## Al5Ga2P6As [R3m, no. 160]
SevenNet-l3i5 (machine-learned potential) results
remark: without LO-TO splitting
top zone-centre optical mode: 420 1/cm

## Sc2Nb2Fe2SiGe3 [Cm, no. 8], (100) biaxial strain, ε∥ = +1.5%, ε⊥ = 0
r2SCAN+SOC results
density of states within about 0.2 eV of the Fermi energy: 0.654 states/eV per atom